First-principles data

At the DFT-HSE06 level, orthorhombic SrSnO3 (Pnma) shows a formation enthalpy of -2.27 eV atom⁻¹.
At the DFT-PBEsol level, chalcopyrite AgInSe2 (I-42d) shows a formation enthalpy of -0.37 eV atom⁻¹. In the lab, it shows a formation enthalpy of -241.8 kJ/mol, or -0.6265 eV/atom.
At the optB86b-vdW level, the Mg-Pd-Zn compound Mg2Pd8Zn (P4/mmm) (remark: doubtful: it includes the strain energy of another functional's geometry) shows a formation enthalpy of -0.36 eV atom⁻¹.
According to vdW-DF3-opt2, Sc8Bi3SbS4 (Fmm2) has a formation enthalpy of -1.37 eV atom⁻¹.
According to DFT-HSE06, scandium zirconium phosphide (ScZrP2) (P4/mmm) (remark: doubtful: it includes the strain energy of another functional's geometry) has a formation enthalpy of -1.63 eV atom⁻¹.
At the DFT-r2SCAN level, Ag2In2TeSe3 (C2) shows a formation enthalpy of -0.49 eV atom⁻¹.
At the rev-vdW-DF2 level, Hf2Zr2S5Te3 (Pm) (remark: doubtful: it includes the strain energy of another functional's geometry) shows a formation enthalpy of -1.43 eV atom⁻¹.
According to r2SCAN+D3(BJ), In2AlNAs2 (I-4m2) has a formation enthalpy of -0.23 eV atom⁻¹.
According to DFT-PBEsol, TaWMo2Ge4Si4 (Imm2) has a formation enthalpy of -0.34 eV atom⁻¹.
At the r2SCAN+rVV10 level, yttrium nickel germanide (Y2NiGe) (P21/m) shows a formation enthalpy of -0.75 eV atom⁻¹.
According to DFT-HSE06, MgAl2O4 spinel (Fd-3m) has a formation enthalpy of -3.15 eV atom⁻¹. Measurements on it find a formation enthalpy of -2312.9 kJ/mol (cubic, 298 K).
At the PET-MAD-S 1.6 (machine-learned potential) level, InGa4As2Sb3 (R3m) shows a formation enthalpy of -0.29 eV atom⁻¹.